Computed values

crystal & space group & system & method & V(host + one Na atom) − V(host) [Å3] & total magnetic moment of the cell with one extra Na atom relative to the pristine cell [μB] \\
\hline
low tridymite (SiO$_2$) & Cc & Na interstitial (Na$_\text{i}$) & DFT (r2SCAN) & 1.3 & 0.00 \\